First-principles data

Task: estimate the r²SCAN, with a core hole result for Lu2PdSi3 (Pmma).
Answer: mean Pd 3d5/2 core-level binding energy from core-hole calculations 337.42 eV and maximum Pd 3d5/2 BE difference between sites 0.00 eV

Task: estimate the r²SCAN, with a core hole result for Sc2PdSi3 (Fmmm).
Answer: mean Pd 3d5/2 core-level binding energy from core-hole calculations 337.40 eV and maximum Pd 3d5/2 BE difference between sites 0.00 eV